harmonic transition-state theory on r²SCAN+rVV10//rev-vdW-DF2 gives the reaction CH3C(CH2)C(CH3)CH3* → dmbd* + H* on Ru(10-11) (dmbd: 2,3-dimethylbutadiene) (remark: the same calculation in rev-vdW-DF2 missed its lab check on barriers) a log10(kf/s⁻¹) at 200 °C of 12.3, a log10(kf/s⁻¹) at 300 °C of 12.3, a log10(kf/s⁻¹) at 400 °C of 12.3 and a log10 kb (s⁻¹ per site, unit coverages) at 300 °C of 5.7.
PBEsol on r²SCAN geometries predicts that N on As's site at the antiphase boundary on (110) in AlAs (space group F-43m) (after sliding sideways from the ideal structure, charge 0) (remark: not checked against measurements; the reference site may not be converged) has a segregation energy at the site closest to the fault plane (negative = bound) of 0.569 eV and a ΔE_seg (most favorable site near the fault, negative = segregation favored) of -0.319 eV.
ωB97M(2)//PBE0-D3(BJ) predicts that the gas-phase reaction ZnH → Zn + H has a DH_298 (bond dissociation enthalpy) of 91.7 kJ mol⁻¹.
ωB97X-D3(BJ) gives gaseous NsBu2 (name: di-sec-butylaminyl radical) a minimum Hirshfeld group charge q(CH3) of 0.00 e, a Hirshfeld charge of the most positive CH3 group of 0.02 e, a Hirshfeld charge per CH2 group of 0.01 e, a Hirshfeld charge per CH group of 0.03 e, a Hirshfeld charge on N of -0.13 e and a lowest Hirshfeld spin population among the CH3 groups of 0.01.
r2SCAN gives decohesion between adjacent (111) planes in NaCl (space group Fm-3m, #225) (cleaved between atomic layers 1.62 Å apart, one surface Na-terminated and the other Cl-terminated) (remark: may depend on the slab's thickness; on a k-mesh that may miss the band edges) a calculated Eg in the large-separation limit of rigid cleavage of 0.00 eV.
harmonic transition-state theory on optB88-vdW//rev-vdW-DF2 gives the reaction Al(C2H5)2(EtCp)* → Al(C2H5)(EtCp)* + C2H5* on Al/Co-terminated CoAl(110) (remark: the same calculation in rev-vdW-DF2 missed its lab check on barriers) a log10(kf/s⁻¹) at 200 °C of 12.2, a log10(kf/s⁻¹) at 300 °C of 12.3, a log10(kf/s⁻¹) at 400 °C of 12.3 and a log10 of the reaction probability per incident gas molecule at 300 °C of 0.0.
r²SCAN+rVV10 gives a coherently strained V film on bare MgO(100) (2 ML) an E_vac − EF of 3.38 eV, a d_min between first-ML atoms and substrate O of 2.16 Å, a first-layer Bader charge per atom of 0.05 e, an unsigned Hirshfeld spin moment per atom in the outermost layer of 2.08 μ_B and a d-band centre of the outermost atomic layer, referenced to the Fermi energy of 0.78 eV.
RPBE gives iridium on the zirconium site (IrZr) in rocksalt ZrN (space group Fm-3m, #225) (remark: not checked against measurements) a defect relaxation volume of -2.4 Å^3, a rate of change of formation energy with (001) in-plane biaxial tensile strain of 56 meV/% and a strain derivative of the defect formation energy under uniaxial tension along [100] of 23 meV/%.
RPBE + transition-state theory with a kT/h prefactor predicts that a Si dangling bond (backed by two Si and one Ge, a centre of the Pb family) near the interface of SiO2 on pseudomorphic Si0.5Ge0.5(001) with the in-plane lattice constant of Si (0.9 Å into the Si0.5Ge0.5 from interface 1, total charge 0, reaction: Si• + H2 → Si-H + H) (remark: one path at one site in one model; the released atom ends up bonded, not free; the reactants have a lower arrangement; the same calculation in HSE06 missed its lab check) has a common logarithm of the forward rate coefficient in s⁻¹, with zero-point correction, at 125 °C of -1.2 and a common logarithm of the forward rate coefficient in s⁻¹, with zero-point correction, at 400 °C of 4.8.
B2GP-PLYP-D3(BJ)//ωB97X-D3(BJ) gives gaseous CoCp⁺ (quartet, cation of: (cyclopentadienyl)cobalt) (remark: the doublet is spin-contaminated, so the true gap may differ much) an electronic energy difference E(doublet) − E(quartet) of 0.59 eV.
rev-vdW-DF2//r²SCAN+rVV10 gives the reaction Ag* + SMe2(g) → Ag(SMe2)* at a top Ag atom (originally bonded to 4 Cl) on (100) facet of AgCl (1.81 nm² supercell) (remark: not checked against measurements; the whole slab distorted, so it may not be the real surface) a reaction energy ΔE for taking up the ligand of -0.84 eV.
B3LYP-D4/C-PCM gives the TS2 structure for aqueous-phase Si–O scission of Si(OH)2F-OSi(OH)3 (a molecular model of SiO2) by the OH⁻ anion (3 further explicit waters, etchant at 1 mol/L, associative path; at this point: Si-O breaks) a Si(central)–O(leaving) bond length of 2.351 Å and a magnitude of the imaginary wavenumber of 124 cm⁻¹.